1. tetragonal zirconium oxysulfide: DFT-PBEsol calculated min. direct gap 0.595 eV